DFT results

DFT-r2SCAN run on amorphous In-Ga-Zn oxide (In:Ga:Zn = 2:1:1), O atom (bonded to 2 Ga and 1 Zn; 3.20 Å from the defect) at interstitial H (charge -1; as a hydroxyl; nearest metals Ga at 2.4 Å, In at 2.5 Å, In at 2.6 Å, Zn at 2.7 Å and In at 3.0 Å) (remark: not checked against measurements; a learned potential made the glass; it may ionize in a larger cell; metals trap two of the electrons, and in HSE06 such forms are almost never as stable as charge +1; without the cell's charged background, about 0.2 eV higher per unit of positive charge; with the core hole its sign may differ) finished: initial-state O 1s binding energy relative to the average for oxygen in the defect-free film = 0.30 eV, O 1s binding energy shift in the initial-state approximation, relative to the same atom without the defect = -0.05 eV
HSE06 (partly with r2SCAN force constants) + T-matrix and Boltzmann transport run on rutile SnO2 (P4_2/mnm, tetragonal), substitutional Mg on the Sn site (MgSn), BTE-RTA, T = 300 K, q = -2, n_def = 1e20 cm⁻³, carrier-phonon scattering not included (remark: the same calculation in r2SCAN missed its lab check on dopants that give free carriers; the defect's scattering is probably a little low) finished: upper cutoff frequency for 50% of the cumulative phonon thermal conductivity = 2.7 THz, mean free path below which phonons carry 50% of the heat = 86 nm
DFT-r2SCAN run on amorphous InGaZnO4 of low density (5.24 g/cm³), Ga atom (neighbours O at 1.84, 1.88 and 1.88 Å; H at 1.63 Å; nearest metal In at 3.01 Å; 1.62 Å from the defect) at an O vacancy holding two H (charge +2; as one H on metal and a hydroxyl; the missing O was bonded to 1 In, 1 Ga and 1 Zn; nearest metals Ga at 1.6 Å, Zn at 2.0 Å, Zn at 3.0 Å, In at 3.0 Å and In at 3.6 Å) (remark: not checked against measurements; a learned potential made the glass; without the cell's charged background, about 0.2 eV higher per unit of positive charge; with the core hole its sign may differ) finished: initial-state Ga 1s binding energy relative to the average for gallium in the defect-free film = 0.52 eV, Ga 1s binding energy shift in the initial-state approximation, relative to the same atom without the defect = 0.76 eV
ωB97M-V//ωB97X-D3(BJ) run on exchange reaction MoOF4(g) + SiH2Cl2(g) → MoH(O)F3(g) + SiHCl2F(g) finished: κ_Eckart (highest TS, 100 °C) = 1, κ_Eckart (highest TS, 200 °C) = 1, κ_Eckart (highest TS, 300 °C) = 1, κ_Eckart (highest TS, 400 °C) = 1
optB88-vdW//rev-vdW-DF2 run on the reaction SiF3CH3* → SiF2CH3* + F* on Si-terminated tetragonal MoSi2(112) precovered with 14.5 F per nm², 1.24 nm² cell (remark: the same calculation in rev-vdW-DF2 missed its lab check on clean surfaces' barriers; the surface itself rearranges; the layer rearranges into a higher form than its reference, and a lower one may exist; an adsorbed state may be short-lived; the layer has a lower arrangement that the search missed; counts from the reactant's rearranged layer; the top may be too high, as its layer is in a higher form than the reactant's; may include a further rebuilding of the surface) finished: transition-state energy relative to the separately adsorbed products = 1.29 eV
HSE06 on r2SCAN geometries run on amorphous In-Zn oxide (In:Zn = 1:5), Zn atom (bonded to 4 O; 3.68 Å from the defect) at an O vacancy (charge 0; the missing O was bonded to 1 In and 4 Zn; nearest metals Zn at 1.7 Å, Zn at 1.7 Å, In at 2.3 Å, Zn at 2.3 Å and Zn at 2.4 Å) (remark: such values missed their lab check; a learned potential made the glass; it may ionize in a larger cell) finished: C_Q(⁶⁷Zn) = -20.5 MHz
ωB97M-V//ωB97X-D3(BJ) run on gas-phase dissociative ionization e⁻ + Ni(EtCp) → Ni⁺ + EtCp + 2 e⁻ (remark: not checked against measurements; unsure, as CCSD(T) disagrees) finished: 0 K thermochemical threshold energy = 10.31 eV
r2SCAN+rVV10 run on 180° DW on (21-30) in wurtzite-type BN, kinked IDB*, kink spacing 2½ cells, migrating by kink motion, +2% biaxial strain perpendicular to the polar axis (remark: not checked against measurements; small changes of the gap are unreliable) finished: computed bandgap energy (of a single domain, on the supercell's k-mesh) = 5.86 eV, computed bandgap energy (with the walls, on the supercell's k-mesh) = 5.89 eV, E_VBM − E_VBM(single domain) = -0.01 eV, change in conduction band minimum from the single-domain value = 0.01 eV
r2SCAN+rVV10//rev-vdW-DF2 run on CH3C(O)2CHC(CH2)O(ads) → CH3C(O)2CHC(CH)O(ads) + H(ads) on the Ru(10-11) surface (remark: not checked against measurements) finished: reaction energy relative to isolated adsorbed species, without coadsorbate interactions = 0.01 eV
DD-r2SCAN run on Si, substitutional S dopant paired with interstitial C (S_Si–C_i), total magnetization (μB): 1 for q = +1, 0 for q = 0 (remark: the same atoms are lower as another defect; such values missed their lab check) finished: classical (Franck-Condon) emission energy for radiative electron capture at charge +1 = 0.86 eV, vertical photoionization energy for electron emission from charge state 0 = 1.08 eV, vertical transition energy for radiative hole capture, initial charge state 0 = 0.07 eV, vertical absorption energy for exciting a valence band electron to the defect at charge +1 = 0.28 eV
LAK on r2SCAN geometries run on a-InGaZnO (In:Ga:Zn = 4:1:1), Ga atom (bonded to 4 O; 3.26 Å from the defect) at interstitial H (charge +1; as a hydroxyl; nearest metals In at 2.4 Å, In at 2.6 Å, In at 2.7 Å, Zn at 2.7 Å and In at 3.1 Å) (remark: such values missed their lab check; a learned potential made the glass) finished: quadrupole interaction constant C_Q of the ⁷¹Ga nucleus = 29.0 MHz
transition-state theory on optB88-vdW//r2SCAN+rVV10 run on clean (110) surface of molybdenum, trimethylgallium adsorbed on a full inhibitor layer of aniline (bound by aniline → C6H6N* + ½ H2; 2.6 per nm²), less one molecule per cell,, supercell area of 1.54 nm² (remark: not checked against measurements; with estimated vibrations) finished: k_B T² d ln k_des/dT for molecular desorption at 250 °C = 1.64 eV, log10 of the molecular desorption rate constant in s⁻¹ at 150 °C = -1.2, log10 of the molecular desorption rate constant in s⁻¹ at 250 °C = 2.6, log10 of the molecular desorption rate constant in s⁻¹ at 350 °C = 5.1
r2SCAN+rVV10 run on 6-atom palladium cluster supported on bare β-Mo2N(001), most stable structure located, not reacted with the substrate (remark: this method missed its lab check; the slab's magnetism may be an artefact; this method wrongly makes the bulk metal magnetic) finished: energy per atom relative to the bulk metal = 0.09 eV
PBE0-D3(BJ) on r2SCAN+rVV10 geometries run on non-crystalline Al2O3, reaction Al-O + HBr → Al-Br + H-O of one molecule with one Al-O bond, single representative site, r(Al–O) = 1.91 Å, 5 O on the attacked Al, 4 Al on the leaving O, angles to the bond 91°/92°/156° (remark: a learned potential made the glass) finished: computed zone-center band gap of the bare supercell before adding the molecule = 6.40 eV
r2SCAN on r2SCAN+rVV10 geometries run on bare Ge(100), with buckled dimers (p(2×2)), reacted SiH2Cl2 (split into ClH2Si (on Ge) and Cl (on Ge)), coverage 0.78 per nm² (remark: other products may be lower) finished: vacuum level with the adsorbate relative to that of the adsorbate-free surface = 0.22 eV
HISS run on an N dangling bond (backed by two Ga and one Al) near the interface of Si3N4 on the polar faces of Al0.25Ga0.75N, 1.1 Å into the Al0.25Ga0.75N from interface 2, the N face, (000-1), of Al0.25Ga0.75N against Si3N4, Fermi level at the VBM of Al0.25Ga0.75N, against H2 molecules (remark: one site in one model; not checked against measurements) finished: formation energy of the defect in charge state 0 relative to the same site passivated by hydrogen = 2.65 eV, formation energy of the defect in charge state -1 relative to the same site passivated by hydrogen = 4.63 eV
HSE06 (partly with r2SCAN force constants) + T-matrix and Boltzmann transport run on cubic BAs (F-43m), N on As's site, neutral, 1e20 defects/cm³ (remark: the same calculation in r2SCAN missed its lab check) finished: phonon heat conductivity at a temperature of 200 K = 324 W m⁻¹ K⁻¹, phonon heat conductivity at a temperature of 400 K = 194 W m⁻¹ K⁻¹, phonon heat conductivity at a temperature of 600 K = 151 W m⁻¹ K⁻¹
rev-vdW-DF2 run on CH3CHCHN(CH3)CH3(ads) on NiSi(111) with Ni/Si termination (remark: this method missed its lab check) finished: adsorption energy E_ads (negative = bound) = -2.04 eV, formation energy w.r.t. CH4(g) + NH3(g) + H2(g) = 2.95 eV
RPBE//r2SCAN+rVV10 run on initially bare Si0.5Ge0.5(100), with buckled dimers (p(2×2)), after adsorbing 6.5 F per nm², reaction HF(g) → F(surface) + 1/2 H2(g), cell area 1.23 nm² (remark: r2SCAN+rVV10 missed its lab check on metals; a rebuilt layer, which a real surface needn't reach; one random arrangement of the alloy) finished: mean energy change of the reaction on going from zero to this coverage = -1.33 eV
DFT-HSE06 run on Mg-Hf co-doped wurtzite AlN with 16.7% Mg and 16.7% Hf on the cation sites, σ = 0, single SQS configuration, Al32Mg8Hf8N48 (remark: this method missed its lab check) finished: computed bandgap energy (counting any defect levels) = 3.51 eV
HSE06-D3(BJ)//r2SCAN+rVV10 run on (101)-oriented α-cristobalite SiO2 with 4.9 single surface silanol groups per square nanometer, etch step (*O)3Si(NH2) + HF(g) → (*O)3SiF + NH3(g) (HF replacing NH2), in-plane cell area of 1.63 nm² finished: computed E_gap (thin slab, incl. surface states, before reaction) = 6.96 eV, energy of the highest occupied state of the initial slab, referenced to vacuum = -8.25 eV, vacuum-referenced lowest unoccupied eigenvalue of the slab prior to the step = -1.28 eV, computed thin-slab band gap including surface states after the reaction step and removal of any gaseous product = 7.75 eV, E_HOMO − E_vac of the slab (after the step, any gaseous product desorbed) = -9.16 eV, lowest unoccupied energy level of the slab relative to vacuum after the reaction step and removal of any gaseous product = -1.40 eV
binary-encounter-Bethe (BEB) theory on Hartree-Fock orbitals with an ωB97M-V threshold run on gaseous WCl4(OH), name: tetrachloro(hydroxo)tungsten (remark: not checked against measurements; Hartree-Fock's electronic state may differ from DFT's) finished: 10 eV total electron ionisation (EI) cross-section = 0.0820 Å², 12 eV total electron ionisation (EI) cross-section = 0.234 Å², 15 eV total electron ionisation (EI) cross-section = 1.61 Å², 20 eV total electron ionisation (EI) cross-section = 5.62 Å², 30 eV total electron ionisation (EI) cross-section = 11.3 Å², 50 eV total electron ionisation (EI) cross-section = 16.1 Å²
harmonic transition-state theory on optB88-vdW//rev-vdW-DF2 run on the reaction SiCl2OH* → SiCl2* + OH* on Ru/Si-terminated CsCl-type RuSi(110) (remark: the same calculation in rev-vdW-DF2 missed its lab check on barriers) finished: log10 k_f(200 °C) in s⁻¹ = 3.1, log10 k_f(300 °C) in s⁻¹ = 4.8, log10 k_f(400 °C) in s⁻¹ = 6.0, log10 of the backward rate constant in site⁻¹ s⁻¹ at 300 °C and unit coverages = 10.2
RPBE ΔSCF on r2SCAN+rVV10 geometries run on gaseous tetrakis(ethylmethylamido)hafnium (Hf(NEtMe)4), Hf atom (bonded to 4 N), in the isolated-molecule limit (remark: its lab check passed, but lacked some of these elements; less sure for a transition metal in a compound) finished: Hf 4f7/2 binding energy shift relative to Hf bonded to 4 Cl in gas-phase HfCl4 = -3.98 eV
optB88-vdW//rev-vdW-DF2 run on CH3CH2OH* + Cl* → CH3CH2O* + HCl* on Cu(111) (remark: not checked against measurements) finished: reaction energy relative to isolated adsorbed species, without coadsorbate interactions = 1.01 eV
r2SCAN-D4//ωB97X-D3(BJ) run on gas-phase dissociation Hf(OMe)4(AsH3) → Hf(OMe)3(AsH3) + OCH3 (remark: not checked against measurements) finished: energy required to break the bond at T = 0 K = 4.78 eV
PBE0-D3(BJ)//ωB97X-D3(BJ) run on the gas-phase reaction MoH2Cp2 + B(OH)(OSiH3)2 → MoH(OB(OSiH3)2)Cp2 + H2, second reactant: a molecular model of boron's hydroxyl; surface modeled: silica (remark: not checked against measurements) finished: activation enthalpy at 298 K relative to the separated reactants on the singlet surface = 173.1 kJ mol⁻¹
transition-state theory on ωB97M-V//r2SCAN+rVV10 run on a-Si3N4 with 4.3 NH2/nm² and 4.3 NH/nm², reaction N-H* + EtI → N-C2H5* + HI (EtI = iodoethane), 1.16 nm² surface unit cell, gas-phase pressure of 10 Pa (remark: r2SCAN+rVV10 missed its lab check on sticking probabilities; its edge-sharing tetrahedra may be unusually reactive; one patch of a glass that a learned potential made; the slab has a lower form) finished: Arrhenius activation energy of the reaction from the adsorbed state at 250 °C = 1.48 eV, log10 of the rate constant from the adsorbed state in s⁻¹ at 250 °C = -1.5, log10 of the reactive sticking probability at 250 °C = -13.0
PBEsol ΔSCF on r2SCAN+rVV10 geometries run on bare Ir(111), Cl atom (bonded to 3 Ir of the surface; one of 2 alike) of reacted SOCl2 (split into OS (on Ir) and 2 × Cl (on Ir)), coverage 0.98 per nm² (remark: other products may be lower) finished: binding energy of the Cl 2p3/2 photoemission line (zero at the Fermi level, calibrated using one measured line) = 198.83 eV
PBEsol on rescaled r2SCAN geometries run on IrAl (Pm-3m, cubic), isolated 2.33 nm thick (110) slab, 11 ML thick (remark: this method missed its lab check on elements' work functions) finished: Φ = 5.13 eV
BEEF-vdW on rescaled rev-vdW-DF2 geometries run on Ni_Ti defect 4.7 Å beneath the Si-terminated (111) surface of C54-TiSi2, lattice parameters a < b < c (remark: the same calculation in rev-vdW-DF2 missed its lab check on pure metals; the clean surface is partly reconstructed) finished: E_f(Ni_Ti) referenced to solid Ti and FM bulk Ni = 1.96 eV
optB88-vdW//r2SCAN+rVV10 run on amorphous Ta2O5 with 4.7 OH/nm², MoO2Cl2 adsorbed on a full inhibitor layer of (dimethylamino)trimethylsilane (bound by SiMe3(NMe2) + H* → SiC3H9* + C2H7N; 3.9 per nm²), supercell area of 1.27 nm² (remark: not checked against measurements; one patch of a glass that a learned potential made; the slab has a lower form) finished: E_ads of the molecule (negative = bound) = -0.53 eV